Simulation summary

r2SCAN+D3(BJ) predicts that Se2S (space group P1) has a theoretical largest spacing between adjacent energy levels near the Fermi level of 1.440 eV and a theoretical E_LUMO − E_HOMO of 1.440 eV.
DSH gives CuK5Sb2 (space group R-3m) a theoretical largest spacing between adjacent energy levels near the Fermi level of 1.882 eV and a theoretical E_LUMO − E_HOMO of 1.882 eV.
TM gives a neutral S-on-Se antisite defect (site 1 of 3) in GaPSSe3 (space group P1) (simulation box of 36 atoms) a theoretical largest spacing between adjacent energy levels near the Fermi level of 1.928 eV and a theoretical E_LUMO − E_HOMO of 1.928 eV.
DFT-HSE06 gives a Ni-for-Si substitution in monoclinic distrontium silicate (1/4 substitution) a theoretical largest spacing between adjacent energy levels near the Fermi level of 2.272 eV, a theoretical E_LUMO − E_HOMO of 1.978 eV, a net μ_spin per cell of 4 Bohr magnetons and a maximum atom-resolved spin moment of 2.106 Bohr magnetons.
HISS+SOC gives a neutral Se vacancy in a sheet of SiSbSe3 (30-atom cell) a theoretical largest spacing between adjacent energy levels near the Fermi level of 1.342 eV and a theoretical E_LUMO − E_HOMO of 1.342 eV.
r2SCAN0 predicts that MoY6O12 (space group R-3) has a theoretical largest spacing between adjacent energy levels near the Fermi level of 4.622 eV and a theoretical E_LUMO − E_HOMO of 4.622 eV.
DFT-PBEsol predicts that barium metavanadate (space group C2/m) has a theoretical largest spacing between adjacent energy levels near the Fermi level of 2.880 eV and a theoretical E_LUMO − E_HOMO of 2.880 eV.
DFT-r2SCAN gives Ru substituting for Al in beta-Al2TiO5 (space group Cmcm) (1 in 12) (remark: doubtful: the cell isn't fully relaxed) a theoretical largest spacing between adjacent energy levels near the Fermi level of 1.380 eV and a theoretical E_LUMO − E_HOMO of 0.859 eV.
DFT-HSE06 predicts that a Tl-for-In substitution in ordered CuIn0.5Al0.5Se2 (space group I-42m) (1/4 substitution) has a theoretical largest spacing between adjacent energy levels near the Fermi level of 0.812 eV and a theoretical E_LUMO − E_HOMO of 0.812 eV.
DFT-HSE06 predicts that barium monouranate (space group Pbcm) has a theoretical largest spacing between adjacent energy levels near the Fermi level of 4.101 eV and a theoretical E_LUMO − E_HOMO of 4.101 eV.
DFT-HSE06 predicts that a neutral missing O atom (site 3 of 4) in ZrMgGe2O7 (space group C2) (simulation box of 33 atoms) has a theoretical largest spacing between adjacent energy levels near the Fermi level of 5.022 eV and a theoretical E_LUMO − E_HOMO of 5.022 eV.
TASK predicts that a Gd-for-W substitution in tetragonal barium tungsten oxide (1/4 substitution) has a theoretical largest spacing between adjacent energy levels near the Fermi level of 3.422 eV and a theoretical E_LUMO − E_HOMO of 0.411 eV.